DFT results

## Sr2CuRhO6 (I4/m)
DFT-r2SCAN results
one-dimensional rms displacement of Sr atoms at 0 K: 0.042 Å
one-dimensional rms displacement of Cu atoms at 0 K: 0.039 Å
one-dimensional rms displacement of Rh atoms at 0 K: 0.031 Å
one-dimensional rms displacement of O atoms at 0 K: 0.062 Å

## SrAuScS3 (No. 11)
DFT-r2SCAN results
one-dimensional rms displacement of Sr atoms at 0 K: 0.047 Å
one-dimensional rms displacement of Au atoms at 0 K: 0.035 Å
one-dimensional rms displacement of Sc atoms at 0 K: 0.048 Å
one-dimensional rms displacement of S atoms at 0 K: 0.052 Å

## FeOF (iron oxyfluoride) (No. 62)
r²SCAN+U results
one-dimensional rms displacement of Fe atoms at 0 K: 0.040 Å
one-dimensional rms displacement of O atoms at 0 K: 0.056 Å
one-dimensional rms displacement of F atoms at 0 K: 0.059 Å

## C2H6MnO6P2 (No. 2)
r²SCAN+rVV10 results
one-dimensional rms displacement of Mn atoms at 0 K: 0.046 Å
one-dimensional rms displacement of H atoms at 0 K: 0.133 Å
one-dimensional rms displacement of C atoms at 0 K: 0.063 Å
one-dimensional rms displacement of P atoms at 0 K: 0.044 Å
one-dimensional rms displacement of O atoms at 0 K: 0.064 Å

## ordered Sc2Te2.5S0.5 (No. 12)
r²SCAN+rVV10 results
one-dimensional rms displacement of Sc atoms at 0 K: 0.051 Å
one-dimensional rms displacement of Te atoms at 0 K: 0.040 Å
one-dimensional rms displacement of S atoms at 0 K: 0.053 Å

## Ir3Si4 (No. 62)
DFT-r2SCAN results
one-dimensional rms displacement of Ir atoms at 0 K: 0.027 Å
one-dimensional rms displacement of Si atoms at 0 K: 0.044 Å

## AgPt2Se3 (No. 164)
DFT-r2SCAN results
one-dimensional rms displacement of Ag atoms at 0 K: 0.047 Å
one-dimensional rms displacement of Pt atoms at 0 K: 0.032 Å
one-dimensional rms displacement of Se atoms at 0 K: 0.040 Å

## AgSiBO4 (No. 82)
DFT-r2SCAN results
one-dimensional rms displacement of Ag atoms at 0 K: 0.042 Å
one-dimensional rms displacement of Si atoms at 0 K: 0.039 Å
one-dimensional rms displacement of B atoms at 0 K: 0.051 Å
one-dimensional rms displacement of O atoms at 0 K: 0.055 Å

## La2ScSbO7 (No. 74)
DFT-r2SCAN results
one-dimensional rms displacement of La atoms at 0 K: 0.034 Å
one-dimensional rms displacement of Sc atoms at 0 K: 0.040 Å
one-dimensional rms displacement of Sb atoms at 0 K: 0.028 Å
one-dimensional rms displacement of O atoms at 0 K: 0.056 Å

## pyrite-type silicon diphosphide
DFT-r2SCAN results
one-dimensional rms displacement of Si atoms at 0 K: 0.048 Å
one-dimensional rms displacement of P atoms at 0 K: 0.044 Å

## InCl3 (C2/m)
r²SCAN+rVV10 results
one-dimensional rms displacement of In atoms at 0 K: 0.044 Å
one-dimensional rms displacement of Cl atoms at 0 K: 0.061 Å

## NaZnHSe (No. 166)
DFT-r2SCAN results
one-dimensional rms displacement of Na atoms at 0 K: 0.077 Å
one-dimensional rms displacement of Zn atoms at 0 K: 0.050 Å
one-dimensional rms displacement of H atoms at 0 K: 0.150 Å
one-dimensional rms displacement of Se atoms at 0 K: 0.046 Å